- HfCl4 adsorbed on amorphous SiO2 with 4.1 Si-CH3 per nm², coverage 0.69 per nm², reacted: split into HfCl3 (on O) and Cl (on Si), 1 Hf-Cl bond opened: HSE06-D3//r2SCAN+rVV10 (remark: not checked against measurements; one small patch, and a learned potential made the glass; other products may be lower) reactive adsorption energy from the gas (negative if exothermic) -1.54 eV
- XeF2 adsorbed on hydroxylated anatase TiO2(001), with 4.7 terminal OH per nm², coverage 0.78 per nm², reacted: split into Xe (unbound) and 2 × F (on Ti), 2 Xe-F bonds opened: rev-vdW-DF2//r2SCAN+rVV10 (remark: not checked against measurements; the real surface's reconstruction is left out; other products may be lower) reactive adsorption energy from the gas (negative if exothermic) -1.63 eV
- Ga(NMe2)3 adsorbed on hydroxylated wurtzite ZnO(10-10), with 3.0 terminal OH, 3.0 bridging OH and 3.0 H2O per nm², coverage 0.75 per nm², reacted: GaC6H19N3 (with H from the surface, on O): HSE06-D3//r2SCAN+rVV10 (remark: not checked against measurements; counts from the monomer, though the vapour can be largely dimers; other products may be lower) reactive adsorption energy from the gas (negative if exothermic) -2.34 eV
- hexafluorobutadiene adsorbed on Si(100)-(2×1), with one H on each dimer atom, coverage 0.85 per nm², reacted: split into C4F5 (on Si) and F (on Si), 1 C-F bond opened: rev-vdW-DF2//r2SCAN+rVV10 (remark: not checked against measurements; other products may be lower) reactive adsorption energy from the gas (negative if exothermic) -2.30 eV
- NH on Si0.5Ge0.5(100)-(2×1):H, one H on every dimer atom, coverage 0.82 per nm², reacted: NH2 (with H from the surface, on Si): rev-vdW-DF2//r2SCAN+rVV10 (remark: not checked against measurements; one random arrangement of the alloy; other products may be lower) reactive adsorption energy from the gas (negative if exothermic) -4.85 eV
- CO2 adsorbed on hydroxylated m-HfO2(-111), 2.3 terminal + 2.3 bridging OH nm⁻², coverage 0.76 per nm², reacted: CHO3 (with OH from the surface, on Hf): ωB97M-V//r2SCAN+rVV10 (remark: not checked against measurements; other products may be lower) reactive adsorption energy from the gas (negative if exothermic) -1.27 eV
- In(CH3)3 adsorbed on the clean RuAl(110) surface, coverage 1.00 per nm², reacted: split into InCH3 (on Al and Ru) and 2 × CH3 (on Al and Ru), 2 In-C bonds opened: vdW-DF2 (remark: the same calculation in r2SCAN+rVV10 missed its lab check; other products may be lower) reactive adsorption energy from the gas (negative if exothermic) -1.71 eV
- MoOCl4 on the bare tungsten (110) surface, coverage 0.88 per nm², reacted: split into MoCl2 (on W), O (on W) and 2 × Cl (on W), 1 Mo-O and 2 Mo-Cl bonds opened: r2SCAN+rVV10 (remark: this method missed its lab check) reactive adsorption energy from the gas (negative if exothermic) -8.49 eV
- SiH3Cl on the bare iridium (111) surface, coverage 0.98 per nm², reacted: split into SiCl (on Ir) and 3 × H (on Ir), 3 Si-H bonds opened: r2SCAN+rVV10 (remark: this method missed its lab check) reactive adsorption energy from the gas (negative if exothermic) -3.78 eV
- TiCl4 bound to hydroxylated bixbyite-phase Y2O3(111), areal density of bridging OH 3.1/nm², coverage 0.52 per nm², reacted: split into TiCl3 (on O and Y) and Cl (on Y), 1 Ti-Cl bond opened: RPBE-D3//r2SCAN+rVV10 (remark: not checked against measurements; other products may be lower) reactive adsorption energy from the gas (negative if exothermic) -3.93 eV
- MeOH adsorbed on bare Ta(110), coverage 0.81 per nm², reacted: split into CH3O (on Ta) and H (on Ta), 1 O-H bond opened: vdW-DF2 (remark: the same calculation in r2SCAN+rVV10 missed its lab check; other products may be lower) reactive adsorption energy from the gas (negative if exothermic) -3.02 eV
- H2Se adsorbed on bare α-Al2O3(0001), coverage 0.73 per nm², reacted: split into SeH (on Al) and H (on O), 1 Se-H bond opened: r2SCAN+rVV10 (remark: not checked against measurements; other products may be lower) reactive adsorption energy from the gas (negative if exothermic) -1.68 eV
- Me3SiNMe2/Mo(110) (clean surface), coverage 0.89 per nm², reacted: split into SiC4H12N (on Mo) and CH3 (on Mo), 1 Si-C bond opened: rev-vdW-DF2 (remark: the same calculation in r2SCAN+rVV10 missed its lab check; other products may be lower) reactive adsorption energy from the gas (negative if exothermic) -2.08 eV
- O3 adsorbate on a clean TiN(100) substrate, coverage 0.86 per nm², reacted: split into 3 × O (on Ti), 2 O-O bonds opened: rev-vdW-DF2 (remark: the same calculation in r2SCAN+rVV10 missed its lab check; other products may be lower) reactive adsorption energy from the gas (negative if exothermic) -9.51 eV
- ClF3 adsorbate on a clean AlN(10-10) substrate, coverage 1.08 per nm², reacted: split into Cl (on N) and 3 × F (on Al), 3 Cl-F bonds opened: RPBE-D3//r2SCAN+rVV10 (remark: not checked against measurements) reactive adsorption energy from the gas (negative if exothermic) -10.18 eV
- SiMe3Cl adsorbed on hydroxylated β-Ga2O3(010), with 5.8 terminal OH and 5.8 bridging OH per nm², coverage 0.73 per nm², reacted: split into SiC3H9 (on O) and Cl (on Ga), 1 Si-Cl bond opened: HSE06-D3//r2SCAN+rVV10 (remark: not checked against measurements; other products may be lower) reactive adsorption energy from the gas (negative if exothermic) -1.77 eV